First-principles data

1. Rh₃V [Pm3̄m, no. 221], under uniaxial strain of -2.4% in the [001] direction: PET-MAD-S 1.6 (machine-learned potential) (remark: without LO-TO splitting) highest Γ-point phonon frequency 246 cm⁻¹
2. AsB₃N₂ [I4̄m2, no. 119], at 7.5 GPa: r2SCAN lattice constant a 2.818 Å, c 12.04 Å, density 4.700 g/cm^3, average distance from each atom to its closest neighbor 1.690 Å, minimum first-shell distance around B 1.641 Å, longest B bond length in the first coordination shell 1.642 Å